Q: What does r2SCAN+rVV10 give for Y$_2$SnC in P6$_3$/mmc?
A: The width of the energy window where the principal components of Re ε differ in sign is 0.57 eV, the CIELAB chroma is 10, the lightness index L* is 77, the a* is -3, the b* value is 9 and the lowest of the three principal plasma energies is 1.27 eV.

Q: What does DFT-r2SCAN give for Sc$_3$AsS$_2$ in Immm?
A: The width of the energy window where the principal components of Re ε differ in sign is 0.00 eV, the CIELAB chroma is 10, the lightness index L* is 49, the a* is 0.00, the b* value is -10 and the lowest of the three principal plasma energies is 5.08 eV.

Task: estimate the DFT-r2SCAN result for Mg$_3$Ag in Fm$\bar{3}$m.
Answer: width of the energy window where the principal components of Re ε differ in sign 0.00 eV, CIELAB chroma 1, lightness index L* 93, a* 1, b* value 0.00 and lowest of the three principal plasma energies 7.15 eV

Q: What does DFT-r2SCAN give for CaLu3Pd4 in Im-3m?
A: The width of the energy window where the principal components of Re ε differ in sign is 0.00 eV, the CIELAB chroma is 23, the lightness index L* is 81, the a* is 6, the b* value is 22 and the lowest of the three principal plasma energies is 6.28 eV.

Task: estimate the r2SCAN+rVV10 result for Hf$_2$NH$_2$ in P$\bar{3}$m1.
Answer: width of the energy window where the principal components of Re ε differ in sign 0.00 eV, CIELAB chroma 10, lightness index L* 84, a* -2, b* value 10 and lowest of the three principal plasma energies 6.15 eV

Task: estimate the r2SCAN+rVV10 result for CeMg2Si2-type BaPd$_2$As$_2$.
Answer: width of the energy window where the principal components of Re ε differ in sign 0.00 eV, CIELAB chroma 6, lightness index L* 69, a* -1, b* value 6 and lowest of the three principal plasma energies 3.32 eV

Q: What does DFT-r2SCAN give for Li$_2$RhIn in F$\bar{4}$3m?
A: The width of the energy window where the principal components of Re ε differ in sign is 0.00 eV, the CIELAB chroma is 8, the lightness index L* is 84, the a* is 0.00, the b* value is 8 and the lowest of the three principal plasma energies is 6.22 eV.

Q: What does DFT-r2SCAN give for Ca$_5$Zn$_4$Ga in P4/mmm?
A: The width of the energy window where the principal components of Re ε differ in sign is 0.00 eV, the CIELAB chroma is 5, the lightness index L* is 78, the a* is -3, the b* value is -4 and the lowest of the three principal plasma energies is 5.35 eV.